formula & symmetry & system & method & remark & result \\
\hline
ZrTi$_{5}$ & P-62m & (10-10) face, 4.4 Å thick layer & r2SCAN & - & mean distance to the nearest neighbour 2.796 Å; distance between the film's outermost nuclei 2.807 Å; shortest distance between two atoms 2.784 Å \\
GaAl$_{5}$ & P-6m2 & (11-20) face, 4.3 Å thick layer & r2SCAN & - & calculated band gap 0.00 eV \\
HfRuPtSi$_{2}$ & I-4m2 & (1 0 0) face, 7.9 Å thick layer & PET-OMat-S (machine-learned potential) & - & surface energy 2.02 J/m² \\
LiYbCu$_{2}$P$_{2}$ & P-3m1 & neutral antisite P on the Cu sublattice, 24-atom supercell, elemental reference states & PBEsol & - & defect formation energy 1.58 eV \\
Pt2Ni5Ga2 & C2/m & (110) surface, 13.5 Å film & PBEsol & - & work function 5.05 eV \\
RhCo$_{2}$Ni$_{3}$Al$_{6}$ & P4mm & - & BEEF-vdW & - & density of states within about 0.4 eV of the Fermi level 0.446 states/eV per atom; spin polarisation near the Fermi level 6.14 %; largest spin moment on one atom 0.262 μB \\
Y$_{3}$Cu$_{3}$Al$_{2}$In & Amm2 & - & mBEEF & doubtful: it includes the strain energy of another functional's geometry & energy of formation -0.53 eV per atom \\
HfAu$_{2}$Al & P6$_{3}$/mmc & - & r2SCAN & - & energy of formation -0.52 eV per atom \\
GaAl$_{3}$N$_{3}$P & Amm2 & - & LDA & - & calculated gap between filled and empty levels 0.000 eV \\
MgPd$_{2}$Au$_{5}$ & Pbam & - & AM05 & - & density of states within about 0.4 eV of the Fermi level 0.286 states/eV per atom \\
Ti3Cr3CN5 & P3m1 & - & HSE06 & not the ground state & density of states within about 0.4 eV of the Fermi level 0.151 states/eV per atom; spin polarisation near the Fermi level -15.29 %; largest spin moment on one atom 2.656 μB \\
lanthanum diselenide & P2$_{1}$/c & - & HISS+SOC & - & calculated smallest direct gap 1.549 eV \\
Sc3Ir2Ni & P4/mmm & - & r2SCAN & - & volume 16.4 Å³ per atom \\
tetragonal perovskite potassium niobate & - & substitutional Ge impurity at the Nb site, 1 out of 8 & optB88-vdW & doubtful: it includes the strain energy of another functional's geometry & substitution energy 6.58 eV \\
La$_{2}$Ru$_{2}$Cd & Immm & - & BEEF-vdW & - & density of states within about 0.4 eV of the Fermi level 0.881 states/eV per atom \\
ScAs3S6 & P21/m & O substituting for S (site 2 of 6), 1 in 24 & rVV10 & - & substitution energy -1.12 eV \\
Ni$_{2}$As & Fm-3m & (1 1 1) face, 12.5 Å thick layer & LDA & - & work function 4.84 eV \\
TaSe2 & Cm & I substituting for Se (site 1 of 2), 1 in 24 & r2SCAN+D3(BJ) & - & substitution energy -0.03 eV \\
Ba$_{3}$SrPt$_{3}$ & R-3 & - & vdW-DF3-opt1 & - & density of states within about 0.4 eV of the Fermi level 0.498 states/eV per atom \\
Mg2Hg3Zn2SbTe6 & P1 & far pair & HSE06 & doubtful: the cells may differ in a second way, such as a distortion that only some of them made, so their differences needn't come from the stated change & calculated widest gap near the Fermi level 0.992 eV \\
Pd$_{5}$AuIn$_{3}$ & P6$_{3}$/mcm & substitutional Li impurity at the Pd site (14-fold site), 1 out of 20 & r2SCAN & - & lattice constant a 7.921 Å; lattice constant c 5.621 Å; mean distance from the doped site to its 14 nearest neighbours 2.955 Å; change in volume per atom -0.169 % \\
Pd$_{5}$CuSn$_{2}$ & Pbam & - & r2SCAN & - & density of states within about 0.4 eV of the Fermi level 0.355 states/eV per atom \\
TiPtS2Se2 & Pm & I substituting for Se (next to 1 Pt and 2 Ti), 1 in 8 & HSE06 & - & calculated widest gap near the Fermi level 0.540 eV; calculated gap between filled and empty levels 0.000 eV \\
Ru2IrSi3 & P4/mmm & (101) surface, 11.2 Å film & r2SCAN+SOC & - & work function 4.71 eV \\